First-principles data

Cs2TiF4Cl2 [C2/m], at 1 GPa by HISS → lowest zone-center optical phonon frequency (negative if imaginary) -25.23 cm-1